## diamond cubic Si (Fd-3m), Al on Si's site next to Te on Si's site, charge 0, spin 1/2, about C3v symmetry, nucleus: Si with 4 Si at 2.35 to 2.36 Å, 5.76 Å from the atom with the most spin, mean of 6 alike
DFT-HSE06 results
remark: the cell is far too small for this state
Voronoi atomic spin population ρ: 0.007 electrons
local s-channel spin population (PAW-sphere projection): 0.002 electrons
local p-channel spin population (PAW-sphere projection): 0.001 electrons

## reaction Mo(CH2CHCH2)Cp(CO)2* → Mo(cyclo[CCHCHCHCH])(CH2CHCH2)(CO)2* + H* on Mo(321) precovered with 1.8 (Cp) per nm², periodic surface cell of 1.67 square nanometres
rev-vdW-DF2 results
remark: this method missed its lab check on clean surfaces' barriers
ETS relative to the gas-phase reactant: -4.19 eV

## amorphous In-Ga-Zn-O (In:Ga:Zn = 3:2:1), O atom (bonded to 2 In and 2 Zn; 3.80 Å from the defect) at an O vacancy (charge 0; the missing O was bonded to 1 In, 1 Ga and 1 Zn; nearest metals In at 1.8 Å, Ga at 2.5 Å, Zn at 2.6 Å, Zn at 2.7 Å and In at 3.3 Å)
LAK on r2SCAN geometries results
remark: such values missed their lab check; a learned potential made the glass; it may ionize in a larger cell
C_Q (e²qQ/h) of ¹⁷O: -2.87 MHz

## gas-phase ligand exchange Sc(Me-amd)Cp2 + AlCl3 → Sc(Me-amd)CpCl + AlCpCl2, Me-amd: N,N'-dimethylacetamidinate
PW6B95-D3(BJ)//ωB97X-D3(BJ) results
remark: not checked against measurements
ΔH of reaction at 298 K: 18.2 kJ mol⁻¹

## gaseous ScH(vinyl)2, name: hydridodivinylscandium
G0W0@ωB97X-D3(BJ)//ωB97X-D3(BJ) results
remark: not checked against measurements
binding energy of occupied level 7, counted from the highest, with levels of like energy grouped: 16.0 eV
binding energy of occupied level 8, counted from the highest, with levels of like energy grouped: 19.0 eV
binding energy of occupied level 9, counted from the highest, with levels of like energy grouped: 24.3 eV
binding energy of occupied level 10, counted from the highest, with levels of like energy grouped: 38.5 eV

## Mn_6 on clean InP(110), unreacted adsorbed state
r2SCAN+rVV10 results
remark: this method missed its lab check; a larger cell may hold a lower, longer shape; rests on an intact structure that is metastable against reacting with the surface; the flat form isn't level
relative energy of the upright or heaped isomer with respect to the flat-lying isomer: 0.33 eV

## Cl atom on the mixed Al/Rh-terminated RhAl(110) surface bearing 6.9 Al(CH3)/nm², periodic surface cell of 1.01 square nanometres
rev-vdW-DF2 results
remark: the layer rearranges into a higher form than its reference, and a lower one may exist
Bader charge on the adsorbate (net): -0.83 e
adsorption-induced work function change: 0.48 eV
highest-frequency harmonic mode of the adsorbate: 250 cm-1

## the reaction Si3H8* → SiH3SiH2SiH2* + H* on Si-terminated PtSi(011) (axes b < a < c) precovered with 15.8 Si per nm², 1.58 nm² cell
harmonic transition-state theory on rev-vdW-DF2 results
remark: this method missed its lab check on clean surfaces' barriers; the search may have missed a lower arrangement of the layer
log10(kf/s⁻¹) at 200 °C: 4.5
log10(kf/s⁻¹) at 300 °C: 5.7
log10(kf/s⁻¹) at 400 °C: 6.6
log10 γ at 300 °C, γ = reaction probability per gas-surface collision: -6.1